Relaxed structures from a DFT study of Ni at the coincidence interface of Rh(111) with β-Si3N4(0001)

They can include metastable forms and reference structures, such as a clean host or a free molecule. Learned potentials proposed many of the starting structures, and made any amorphous part.

A slab (N96NiRh125Si72), relaxed in r2SCAN with the first 67 atoms held:
294
Lattice="13.4368 0 0 -6.7184 11.6366 0 0 0 34" pbc="T T F"
N 11.208 1.063 15.329
N 2.041 1.396 15.323
N 6.912 1.42 15.329
N 4.489 4.951 15.323
N 0.187 5.293 15.323
N 8.804 5.268 15.328
N -2.246 8.872 15.328
N 6.876 9.137 15.328
N 2.033 9.157 15.329
Si 5.164 1.599 15.392
Si -1.199 2.487 15.392
Si 9.484 3.669 15.429
Si -1.53 5.523 15.445
Si 5.546 6.323 15.445
Si 2.751 7.554 15.392
Si 5.152 9.348 15.429
Si -1.201 10.26 15.429
Si -4.018 11.432 15.445
N -2.229 3.907 15.501
N 4.496 7.736 15.501
N -2.269 11.634 15.501
N 2.239 3.88 16.629
N 8.957 0.001 16.717
Si 1.521 2.249 16.732
N -0.155 2.424 16.71
N 4.697 2.535 16.71
Si 4.01 4.074 16.732
Si 1.185 5.317 16.732
N 2.175 6.682 16.71
N -4.48 7.759 16.713
Si 10.708 0.245 16.761
Si 7.87 1.396 16.761
N 9.006 2.753 16.848
Si 8.342 6.039 16.802
N 6.59 6.101 16.846
N -1.86 6.539 16.846
Si -2.683 8.087 16.802
Si 7.775 9.151 16.802
Si 1.574 9.999 16.761
N 4.597 10.22 16.848
N -0.169 10.304 16.848
N -4.733 10.638 16.846
Rh 6.217 4.757 18.527
Rh -0.51 6.887 18.527
Rh -5.709 11.633 18.527
Rh 10.272 2.327 18.563
Rh 8.904 4.658 18.646
Rh -1.767 9.263 18.646
Rh 3.595 9.336 18.563
Rh 6.298 9.356 18.646
Rh -0.433 11.614 18.563
Rh -0.466 2.344 18.696
Rh 4.921 2.306 18.696
Rh 2.261 6.99 18.696
Rh 3.647 0.03 18.823
Rh 8.957 0.001 18.842
Rh 11.728 0.05 18.779
Rh 7.529 2.376 18.779
Rh -1.799 4.586 18.823
Rh -3.114 6.835 18.813
Rh 4.869 7.025 18.823
Rh 7.474 7.038 18.813
Rh 0.896 9.214 18.779
Rh -4.362 9.404 18.813
Rh 2.267 2.317 18.878
Rh 0.871 4.637 18.878
Rh 3.578 4.686 18.878
Ni 6.127 11.241 6.19
N 4.491 0.011 6.502
N 11.198 3.811 6.521
N 4.492 7.78 6.505
N 11.492 0.84 6.744
N 1.954 1.366 6.711
N 6.959 1.427 6.691
Si -1.14 2.343 6.688
N 4.484 4.933 6.707
N 0.203 5.286 6.709
N 8.738 5.279 6.719
N -2.255 8.814 6.693
N 2.042 9.185 6.693
N 6.882 9.54 6.756
Si 5.379 1.454 6.941
Si 2.792 7.791 6.941
Si 5.211 9.352 6.864
Si -1.418 10.154 6.945
Si 2.813 0.038 6.98
Si 9.539 3.909 6.966
Si -1.382 5.264 6.953
Si 5.282 6.296 6.965
N 8.924 7.785 8.043
Si -2.748 7.941 8.046
N 8.969 0.012 8.063
Si 10.709 0.157 8.117
Si 7.936 1.424 8.062
Si 1.519 2.275 8.083
N 2.249 3.87 8.082
Si 3.985 4.067 8.061
Si 1.2 5.281 8.057
Si 8.245 6.159 8.061
Si 7.925 9.229 8.095
Si 1.542 10.038 8.058
N 4.665 2.416 8.151
N -0.216 2.51 8.175
N 9.039 2.808 8.17
N -2.07 6.293 8.152
N 6.482 6.432 8.165
N 2.288 6.704 8.153
N -0.227 10.265 8.159
N -4.386 10.587 8.199
N 4.563 10.129 8.261
N 4.495 -0.001 9.576
N 11.221 1.009 9.586
N 1.988 1.416 9.595
N 6.969 1.471 9.577
Si 5.221 1.615 9.627
Si -1.203 2.452 9.592
Si 9.445 3.71 9.635
N -2.238 3.894 9.576
N 4.52 4.866 9.581
N 8.68 5.299 9.582
N 0.243 5.352 9.581
Si -1.508 5.501 9.631
Si 5.509 6.314 9.644
Si 2.705 7.58 9.627
N 4.469 7.735 9.596
N -2.214 8.747 9.574
N 1.955 9.17 9.579
N 6.949 9.231 9.589
Si -1.205 10.185 9.63
Si 5.189 9.345 9.661
Si -3.983 11.472 9.663
Si 10.706 0.186 11.029
Si 7.93 1.421 11.022
Si 1.521 2.274 11.027
N -0.231 2.453 11.042
N 4.711 2.457 11.048
N 2.239 3.88 11.033
Si 3.986 4.064 11.024
Si 1.2 5.297 11.024
Si 8.247 6.152 11.029
N -4.481 7.759 11.027
Si -2.733 7.946 11.025
Si 7.921 9.176 11.034
Si 1.526 10.03 11.023
N 2.24 11.635 11.024
N 8.957 2.852 11.062
N -2.01 6.343 11.064
N 6.496 6.332 11.068
N 2.23 6.726 11.053
N -0.228 10.206 11.061
N 4.705 10.211 11.084
N -4.481 10.603 11.076
N 4.475 0 12.517
N 11.213 1.026 12.474
N 1.993 1.408 12.475
N 6.945 1.442 12.469
Si 5.191 1.607 12.494
Si -1.203 2.463 12.487
Si 9.453 3.694 12.512
N -2.24 3.885 12.518
N 4.502 4.904 12.47
N 0.219 5.325 12.472
N 8.722 5.293 12.477
Si -1.531 5.494 12.517
Si 5.521 6.336 12.522
Si 2.732 7.57 12.495
N 4.482 7.756 12.524
N -2.226 8.788 12.475
N 1.996 9.171 12.471
N 6.94 9.195 12.481
Si 5.189 9.364 12.524
Si -1.207 10.219 12.511
Si -3.994 11.447 12.527
N 8.957 0.001 13.937
Si 10.706 0.186 13.912
Si 7.924 1.424 13.91
Si 1.521 2.27 13.909
N -0.228 2.454 13.922
N 4.709 2.458 13.923
N 2.239 3.88 13.926
Si 3.991 4.066 13.908
Si 1.201 5.305 13.907
Si 8.259 6.145 13.923
N 2.235 6.728 13.924
N -4.478 7.758 13.944
Si -2.732 7.96 13.922
Si 7.911 9.169 13.925
Si 1.523 10.031 13.91
N 8.961 2.844 13.955
N 6.51 6.318 13.964
N -2.007 6.359 13.962
N -0.226 10.22 13.954
N 4.698 10.214 13.962
N -4.502 10.598 13.967
Rh 11.618 1.544 20.849
Rh 2.249 8.556 20.85
Rh 0.89 1.524 20.922
Rh 6.286 1.527 20.85
Rh 4.948 3.885 20.922
Rh 0.877 6.217 20.921
Rh 8.922 6.185 20.914
Rh -3.104 8.508 20.913
Rh 4.916 8.554 20.949
Rh 7.617 8.569 20.913
Rh 3.631 1.54 20.979
Rh 8.952 1.556 20.958
Rh -0.479 3.837 20.98
Rh 2.239 3.872 21.032
Rh 7.598 3.891 20.963
Rh 10.287 3.852 20.952
Rh -1.786 6.184 20.962
Rh 3.565 6.249 20.979
Rh 6.25 6.205 20.964
Rh -0.453 8.508 20.964
Rh 0.889 10.849 20.957
Rh -4.467 10.873 20.963
Rh -1.767 10.855 20.953
Rh 3.593 10.857 20.961
Rh 6.292 10.863 20.966
Rh -0.441 0.771 23.133
Rh 2.244 0.773 23.149
Rh 4.942 0.772 23.14
Rh 7.616 0.775 23.129
Rh 10.303 0.767 23.128
Rh 6.266 3.104 23.134
Rh 8.947 3.104 23.144
Rh 11.637 3.083 23.143
Rh -0.449 5.42 23.149
Rh 4.921 5.428 23.148
Rh 10.289 5.416 23.131
Rh 0.89 7.746 23.134
Rh 3.574 7.767 23.14
Rh 6.268 7.768 23.129
Rh 8.957 7.752 23.093
Rh -3.122 10.074 23.131
Rh -0.45 10.068 23.144
Rh 2.234 10.079 23.129
Rh 4.938 10.086 23.145
Rh 0.886 3.099 23.166
Rh 3.585 3.09 23.167
Rh 2.244 5.433 23.165
Rh 7.595 5.434 23.152
Rh -1.79 7.733 23.152
Rh -5.806 10.091 23.155
Rh -0.458 2.318 25.312
Rh 2.241 2.321 25.339
Rh 4.934 2.316 25.312
Rh 7.611 2.316 25.323
Rh 10.294 2.318 25.305
Rh -1.798 4.643 25.324
Rh 0.894 4.646 25.338
Rh 3.58 4.65 25.336
Rh 6.268 4.643 25.323
Rh 8.954 4.648 25.319
Rh -3.144 6.972 25.298
Rh -0.443 6.977 25.323
Rh 2.241 6.987 25.311
Rh 4.925 6.983 25.323
Rh 7.614 6.986 25.297
Rh -4.472 9.298 25.3
Rh -1.789 9.3 25.32
Rh 0.9 9.304 25.324
Rh 3.584 9.31 25.304
Rh 6.272 9.305 25.32
Rh -5.828 11.635 25.324
Rh -3.129 11.627 25.324
Rh -0.443 11.628 25.304
Rh 2.239 11.63 25.312
Rh 4.924 11.635 25.324
Rh 0.895 1.548 27.476
Rh 3.587 1.544 27.479
Rh 6.271 1.544 27.472
Rh 8.955 1.545 27.47
Rh 11.64 1.551 27.471
Rh -0.455 3.874 27.481
Rh 2.239 3.876 27.492
Rh 4.927 3.875 27.475
Rh 7.612 3.878 27.478
Rh 10.299 3.877 27.475
Rh -1.791 6.205 27.46
Rh 0.896 6.205 27.474
Rh 3.584 6.209 27.479
Rh 6.272 6.202 27.46
Rh 8.956 6.206 27.46
Rh -3.138 8.528 27.462
Rh -0.449 8.528 27.479
Rh 2.243 8.533 27.471
Rh 4.927 8.532 27.475
Rh 7.617 8.529 27.463
Rh -4.482 10.858 27.462
Rh -1.791 10.856 27.476
Rh 0.899 10.858 27.471
Rh 3.581 10.862 27.472
Rh 6.271 10.859 27.478
